Calculated properties

Calculations on the neutral Mn vacancy (4-fold site) in Mn3B2 [P4/mbm] (40-atom cell) with LDA (VWN) yield a D(E) averaged from about 0.4 eV below to about 0.4 eV above EF of 0.987 states/eV per atom, a spin polarisation of the electronic states near the Fermi level of 29.19 %, a total spin moment per cell of 27.95 μB and a maximum atom-resolved spin moment of 1.326 μB.